Computed values

- ordered In$_{0.25}$Ga$_{0.75}$S [P3m1, No. 156], under biaxial strain of -1% in the (0001) plane: r²SCAN+rVV10 effective mass of electrons 0.59 m_0
- ordered W$_{0.75}$Mo$_{0.25}$Se$_2$ [Pmm2, No. 25], under biaxial strain of +1.5% in the (010) plane: PBE+D3(BJ) (remark: doubtful) effective mass of electrons 0.73 m_0
- SnGeO4 [Pmn21], -1% uniaxial strain along [100]: mBJ effective mass of electrons 0.28 m_0
- ordered W$_{0.5}$Mo$_{0.5}$S$_{0.25}$Se$_{1.75}$ [Pm, No. 6], (001) in-plane biaxial strain of +4.5%, no out-of-plane cell relaxation: GFN1-xTB (tight binding) (remark: doubtful: it relaxed to a cell whose proportions differ from the given one's by over 8%) effective mass of electrons 0.90 m_0
- Cr$_2$ZnO$_4$ [I4$_1$/amd, No. 141]: PBE effective mass of electrons 0.92 m_0
- ordered LiTa$_{0.5}$Nb$_{0.5}$O$_3$ [C2, No. 5], uniaxially strained by +1.2% along [010]: PBEsol effective mass of electrons 1.89 m_0
- ordered Hf$_{0.5}$Zr$_{0.5}$Cl$_4$ [P$\bar{1}$, No. 2]: optB88-vdW (remark: doubtful) effective mass of electrons 5.14 m_0
- Ti$_2$HfBa$_3$O$_9$ [P4mm, No. 99], uniaxially strained by -3% along [001]: r²SCAN+rVV10 effective mass of electrons 0.70 m_0
- TiGeO$_4$ [P2$_1$/c, No. 14]: LAK effective mass of electrons 1.29 m_0
- LaSbAl$_2$O$_6$ [I$\bar{4}$2m, No. 121]: PBEsol effective mass of electrons 0.28 m_0
- ordered SnS$_{0.5}$Se$_{1.5}$ [P$\bar{3}$m1, No. 164], under biaxial strain of +1.5% in the (0001) plane: PBE+D3(BJ) effective mass of electrons 0.29 m_0
- NiTiO3 [R3c]: PBEsol effective mass of electrons 3.14 m_0